Computed values

ωB97M(2)//PBE0-D3(BJ) run on gas-phase reaction GaMe2(NHiPr) → GaMe2 + NHiPr (remark: not checked against measurements) finished: bond dissociation enthalpy at 298 K = 373.9 kJ mol⁻¹
RPBE + transition-state theory with r²SCAN vibrations run on Ir vacancy on the Si-terminated (011) surface of MnP-type IrSi, most stable bulk-truncated termination (remark: the same calculation in r2SCAN missed its lab check on pure metals' adatoms; the perfect crystal would probably distort at 0 K; a lower path may exist; the crystal distorts easily, so it may depend on the cell) finished: log10 of the defect diffusivity along [100] in cm²/s at 300 °C = -16.4
harmonic transition-state theory on r²SCAN+rVV10//rev-vdW-DF2 run on the reaction Mo(N(CH3)2)4* + O* → Mo(CH3NCH2)(N(CH3)2)3* + OH* on Mo(110) precovered with 9.1 O per nm², 1.75 nm² cell (remark: the same calculation in rev-vdW-DF2 missed its lab check on clean surfaces' barriers; may be too fast, as any rise to the separated fragments isn't counted) finished: log10 of the forward reaction rate per site in s⁻¹ at unit coverages and 200 °C = 0.6, log10 of the forward reaction rate per site in s⁻¹ at unit coverages and 300 °C = 2.7, log10 of the forward reaction rate per site in s⁻¹ at unit coverages and 400 °C = 4.2
ωB97X-D3(BJ) run on gaseous GeCl3(OSiH3)⁻, doublet, anion of: trichloro(siloxy)germane finished: maximum Cl-Ge-O angle = 101 degrees
transition-state theory on ωB97M-V//r²SCAN+rVV10 run on amorphous Ta2O5 with 4.7 OH per nm², H2O adsorbed on a full inhibitor layer of butylphosphonic acid (bound by BuPO3H2 + OH* → PC4H10O3* + H2O; 4.7 per nm²), 1.27 nm² cell (remark: r2SCAN+rVV10 missed its lab check on layers' densities and losses; one patch of a glass that a learned potential made; the reference surface relaxed to a lower form; the slab has a lower form) finished: molecular desorption activation energy from the local Arrhenius slope at 250 °C = 0.48 eV, log10 of the rate coefficient for molecular desorption in s⁻¹ at 150 °C = 10.2, log10 of the rate coefficient for molecular desorption in s⁻¹ at 250 °C = 11.3, log10 of the rate coefficient for molecular desorption in s⁻¹ at 350 °C = 12.0, log10 of the rate coefficient for molecular desorption in s⁻¹ at 450 °C = 12.5
r²SCAN+rVV10 run on polar orthorhombic HfO₂ (space group 29) with cation-site Al at 6.25% and compensating O vacancies on 1.56% of the O sublattice, (001) film, biaxial strain ε = +1%, one quasi-random cation arrangement in a Hf₃₀Al₂O₆₃ cell (remark: not checked against measurements) finished: unit-cell edge length a = 5.275 Å, b lattice parameter = 5.048 Å, lattice parameter c = 5.006 Å
PBEsol on rescaled r²SCAN geometries run on nickel monoaluminide in Pm3̄m, #221, Br bound to the Ni vacancy, Br adjacent to 8 Al and 6 Ni, including the cost of creating the vacancy, HBr as Br source with H₂ as by-product, elemental reservoir for the removed Ni (remark: not checked against measurements) finished: heat of solution without zero-point correction = 4.83 eV, zero-point-corrected dissolution energy (zero-point term from r²SCAN) = 4.83 eV
r²SCAN+rVV10 run on wurtzite AlN with Zn on 16.7% of the cation sites and Ti on 16.7% of the cation sites, (0001) film at 0% biaxial strain, one quasi-random Al32Zn8Ti8N48 cell, single domain (remark: not checked against measurements) finished: stiffness matrix element C11 = 341 GPa, stiffness matrix element C12 = 144 GPa, stiffness matrix element C13 = 122 GPa, stiffness matrix element C33 = 297 GPa, stiffness matrix element C44 = 97 GPa
HSE06 ΔSCF on r²SCAN+rVV10 geometries run on bare alpha-Al₂O₃ (0001), Si atom (bonded to 2 H and 2 N, and to O of the surface) of intact adsorbed SiH2(NEt2)2, 0.73 nm⁻² coverage (remark: its lab check passed, but had no case like this; partly dissociated, with a bond stretched by over 18%) finished: Si 2p3/2 core-level binding energy (CLBE, from the surface's pre-adsorption vacuum level, aligned to one measured peak) = 106.56 eV
r²SCAN + T-matrix and Boltzmann transport run on IGZO in R3m, #160, Na_In center, ordered model, q = -2, n_def = 1×10²⁰ cm⁻³, without phonon-carrier scattering (remark: this method missed its lab check on dopants that give free carriers; the defect's scattering is probably a little low; the change in the bonds probably reaches beyond the atoms calculated; the real, disordered material conducts heat much less well) finished: avg. phonon-defect relaxation rate 1/τ_def (f = 0.5 THz) = 0.042 ns⁻¹, avg. phonon-defect relaxation rate 1/τ_def (f = 1 THz) = 0.58 ns⁻¹, avg. phonon-defect relaxation rate 1/τ_def (f = 1.5 THz) = 2.4 ns⁻¹, avg. phonon-defect relaxation rate 1/τ_def (f = 2 THz) = 5.8 ns⁻¹, avg. phonon-defect relaxation rate 1/τ_def (f = 3 THz) = 53 ns⁻¹, avg. phonon-defect relaxation rate 1/τ_def (f = 4 THz) = 58 ns⁻¹
r²SCAN+rVV10 run on rock-salt MgO with 2 Be for Mg in 16 formula units, one quasi-random cell, (111) film at +1% biaxial strain, space group P1 (remark: not checked against measurements) finished: calculated electronic band gap = 5.33 eV
r²SCAN+rVV10 run on 1,4-di-tert-butyl-1,4-diazabutadiene adsorbed on bare Cu(111), coverage 0.67 per nm², intact finished: adsorbate charge state from Bader charge analysis (net charge, electron gain negative) = -0.91 e, ΔΦ_ads = -1.01 eV